DFT results

PBE run on NaLiMn2Se4 (space group Pm) finished: volume = 23.9 Å³ per atom